Co4NiAl5 in P4/mmm, (110) surface, 6.0 Å film | LDA (remark: doubtful: it includes the strain energy of another functional's geometry) | surface formation energy: 2.45 J m⁻²